{"compound": "[V(H2O)6]2+ = [V(OH)(H2O)5]+ + H+ (aqueous)", "method": "LC-ωPBE-D3(BJ)/SMD//B3LYP-D4 with no outer waters and a literature proton hydration energy", "remark": "the same calculation in ωB97M-V/SMD missed its lab check; the method's mean absolute error on like measurements is 4.1 log units", "pKa at 25 °C": 13.1}
{"compound": "the aqueous equilibrium [TeO(OH)2(H2O)] ⇌ [TeO2(OH)]⁻ + H2O + H⁺", "method": "ωB97M-V/SMD//B3LYP-D4 with no outer waters and a literature proton hydration energy", "remark": "this method missed its lab check; the method's mean absolute error on like measurements is 4.1 log units", "pKa at 25 °C": 6.8, "standard Gibbs energy of reaction at 25 °C [kJ/mol]": 38.7}
{"compound": "the aqueous equilibrium [ZrCl(OH)(H2O)6]²⁺ ⇌ [ZrCl(OH)2(H2O)3]⁺ + 2 H2O + H⁺", "method": "ωB97M-V/SMD//B3LYP-D4 with no outer waters and a literature proton hydration energy", "remark": "this method missed its lab check; the method's mean absolute error on like measurements is 4.1 log units", "pKa at 25 °C": -6.4, "standard Gibbs energy of reaction at 25 °C [kJ/mol]": -36.4}
{"compound": "formation of neutral [FeCl2(OH)(H2O)2] plus H2O and H⁺ from the [FeCl2(H2O)4]⁺ cation in water", "method": "ωB97M-V/SMD//B3LYP-D4 with no outer waters and a literature proton hydration energy", "remark": "this method missed its lab check; the method's mean absolute error on like measurements is 4.1 log units", "pKa at 25 °C": -1.3, "standard Gibbs energy of reaction at 25 °C [kJ/mol]": -7.2}
{"compound": "[Ni(C2H8N2)(H2O)4]2+ = [Ni(C2H8N2)(OH)(H2O)3]+ + H+ (aqueous)", "system": "ligand, in any protonation state: ethylenediamine", "method": "r2SCAN-D4/SMD//B3LYP-D4 with no outer waters and a literature proton hydration energy", "remark": "the same calculation in ωB97M-V/SMD missed its lab check; the method's mean absolute error on like measurements is 4.0 log units", "pKa at 25 °C": 12.0}
{"compound": "formation of [SbCl2(OH)3]²⁻ and H⁺ from [SbCl2(OH)2]⁻ and H2O in water", "method": "r2SCAN-D4/SMD//B3LYP-D4 with no outer waters and a literature proton hydration energy", "remark": "the same calculation in ωB97M-V/SMD missed its lab check; the method's mean absolute error on like measurements is 4.0 log units", "pKa at 25 °C": 12.2}
{"compound": "aqueous-phase deprotonation step [Si(C2O4)2(H2O)2] → [Si(C2O4)2(OH)(H2O)]⁻ + H⁺", "system": "ligand, in any protonation state: oxalate", "method": "ωB97M-V/SMD//B3LYP-D4 with no outer waters and a literature proton hydration energy", "remark": "this method missed its lab check; the method's mean absolute error on like measurements is 4.1 log units", "pKa at 25 °C": -10.7, "standard Gibbs energy of reaction at 25 °C [kJ/mol]": -61.1}
{"compound": "dissociation step [BaF(H2O)7]⁺ = [BaF(OH)(H2O)6] + H⁺ (aqueous)", "method": "ωB97M-V/SMD//B3LYP-D4 with 12 explicit outer waters", "remark": "this method missed its lab check; the method's mean absolute error on like measurements is 1.6 log units", "pKa at 25 °C": 14.9, "standard Gibbs energy of reaction at 25 °C [kJ/mol]": 85.1}
{"compound": "[TiO(C2H5NO2)(H2O)4]2+ = [Ti(C2H5NO2)(OH)3(H2O)2]+ + H+ (aqueous)", "system": "ligand, in any protonation state: glycinate", "method": "PBE0-D3(BJ)/SMD//B3LYP-D4 with no outer waters and a literature proton hydration energy", "remark": "the same calculation in ωB97M-V/SMD missed its lab check; the method's mean absolute error on like measurements is 4.1 log units", "pKa at 25 °C": -2.8}
{"compound": "dissociation step [Ru(HO2)2(H2O)4]⁺ = [Ru(HO2)2(OH)(H2O)3] + H⁺ (aqueous)", "system": "ligand, in any protonation state: peroxide", "method": "r2SCAN-D4/SMD//B3LYP-D4 with no outer waters and a literature proton hydration energy", "remark": "the same calculation in ωB97M-V/SMD missed its lab check; the method's mean absolute error on like measurements is 4.0 log units", "pKa at 25 °C": 8.3}
{"compound": "aqueous-phase deprotonation step [Sb(C6H4O2)(OH)(H2O)] → [Sb(C6H4O2)(OH)2]⁻ + H⁺", "system": "ligand, in any protonation state: catecholate", "method": "DLPNO-CCSD(T)/CBS//B3LYP-D4 plus ωB97M-V/SMD solvation with no outer waters and a literature proton hydration energy", "remark": "the same calculation in ωB97M-V/SMD missed its lab check; the method's mean absolute error on like measurements is 4.4 log units", "pKa at 25 °C": 9.0}
{"compound": "the aqueous equilibrium [Sn(OH)5(H2O)]⁻ ⇌ [Sn(OH)6]²⁻ + H⁺", "method": "DLPNO-CCSD(T)/CBS//B3LYP-D4 plus ωB97M-V/SMD solvation with no outer waters and a literature proton hydration energy", "remark": "the same calculation in ωB97M-V/SMD missed its lab check; the method's mean absolute error on like measurements is 4.4 log units", "pKa at 25 °C": 12.3}
{"compound": "the aqueous equilibrium [ScCl(H2O)7]²⁺ ⇌ [ScCl(OH)(H2O)4]⁺ + 2 H2O + H⁺", "method": "r2SCAN-D4/SMD//B3LYP-D4 with 12 explicit outer waters", "remark": "the same calculation in ωB97M-V/SMD missed its lab check; the method's mean absolute error on like measurements is 2.6 log units", "pKa at 25 °C": -1.1}
{"compound": "dissociation step [In(SO4)(H2O)5]⁺ = [In(SO4)(OH)(H2O)4] + H⁺ (aqueous)", "system": "ligand, in any protonation state: sulfate", "method": "ωB97M-V/SMD//B3LYP-D4 with no outer waters and a literature proton hydration energy", "remark": "this method missed its lab check; the method's mean absolute error on like measurements is 4.1 log units", "pKa at 25 °C": 0.3, "standard Gibbs energy of reaction at 25 °C [kJ/mol]": 1.5}
{"compound": "formation of neutral [Ce(C2O4)(OH)(H2O)4] plus H2O and H⁺ from the [Ce(C2O4)(H2O)6]⁺ cation in water", "system": "ligand, in any protonation state: oxalate", "method": "PBE0-D3(BJ)/SMD//B3LYP-D4 with 12 explicit outer waters", "remark": "the same calculation in ωB97M-V/SMD missed its lab check; the method's mean absolute error on like measurements is 2.2 log units", "pKa at 25 °C": 5.6}
{"compound": "ionic dissociation of C6H9N3O2 in liquid H2O yielding C6H8N3O2⁻ + H⁺", "system": "ligand, in any protonation state: L-histidinate", "method": "DLPNO-CCSD(T)/CBS//B3LYP-D4 plus ωB97M-V/SMD solvation with no outer waters and a literature proton hydration energy", "remark": "the same calculation in ωB97M-V/SMD missed its lab check; the method's mean absolute error on like measurements is 3.2 log units", "pKa at 25 °C": 12.2}
{"compound": "aqueous-phase conversion of [Pt(OH)3(H2O)]⁻ to [Pt(OH)4]²⁻ with release of H⁺", "method": "LC-ωPBE-D3(BJ)/SMD//B3LYP-D4 with no outer waters and a literature proton hydration energy", "remark": "the same calculation in ωB97M-V/SMD missed its lab check; the method's mean absolute error on like measurements is 4.1 log units", "pKa at 25 °C": 13.3}
{"compound": "aqueous protolysis reaction [Cr(NH3)2(H2O)4]³⁺ ⇄ [Cr(NH3)2(OH)(H2O)3]²⁺ + H⁺", "method": "ωB97M-V/C-PCM//B3LYP-D4 with no outer waters and a literature proton hydration energy", "remark": "the same calculation in ωB97M-V/SMD missed its lab check", "pKa at 25 °C": -9.4}
{"compound": "formation of neutral [VO(C6H5O2)(OH)2] plus H2O and H⁺ from the [VO(C6H5O2)(OH)(H2O)2]⁺ cation in water", "system": "ligand, in any protonation state: catecholate", "method": "PBE0-D3(BJ)/SMD//B3LYP-D4 with 12 explicit outer waters", "remark": "the same calculation in ωB97M-V/SMD missed its lab check; the method's mean absolute error on like measurements is 2.2 log units", "pKa at 25 °C": -0.5}
{"compound": "dissociation step [NiF(H2O)5]⁺ = [NiF(OH)(H2O)4] + H⁺ (aqueous)", "method": "r2SCAN-D4/SMD//B3LYP-D4 with no outer waters and a literature proton hydration energy", "remark": "the same calculation in ωB97M-V/SMD missed its lab check; the method's mean absolute error on like measurements is 4.0 log units", "pKa at 25 °C": 12.2}
{"compound": "aqueous-phase conversion of [TeOF3(OH)2]⁻ to [TeO2F3(OH)]²⁻ with release of H⁺", "method": "r2SCAN-D4/SMD//B3LYP-D4 with no outer waters and a literature proton hydration energy", "remark": "the same calculation in ωB97M-V/SMD missed its lab check; the method's mean absolute error on like measurements is 4.0 log units", "pKa at 25 °C": 9.9}
{"compound": "[Ti(C4H4O6)(OH)2(H2O)2] = [Ti(C4H3O6)(OH)2(H2O)]⁻ + H2O + H⁺ in water", "system": "ligand, in any protonation state: L-tartrate", "method": "PBE0-D3(BJ)/SMD//B3LYP-D4 with 12 explicit outer waters", "remark": "the same calculation in ωB97M-V/SMD missed its lab check; the method's mean absolute error on like measurements is 2.2 log units", "pKa at 25 °C": -0.4}
{"compound": "ionic dissociation of C5H9NO2 in liquid H2O yielding C5H8NO2⁻ + H⁺", "system": "ligand, in any protonation state: L-prolinate", "method": "ωB97M-V/SMD//B3LYP-D4 with 12 explicit outer waters", "remark": "the method's mean absolute error on like measurements is 1.1 log units", "pKa at 25 °C": 9.6, "standard Gibbs energy of reaction at 25 °C [kJ/mol]": 54.6}
{"compound": "formation of neutral [Ba(OH)2(H2O)5] plus H2O and H⁺ from the [Ba(OH)(H2O)7]⁺ cation in water", "method": "LC-ωPBE-D3(BJ)/SMD//B3LYP-D4 with no outer waters and a literature proton hydration energy", "remark": "the same calculation in ωB97M-V/SMD missed its lab check; the method's mean absolute error on like measurements is 4.1 log units", "pKa at 25 °C": 18.2}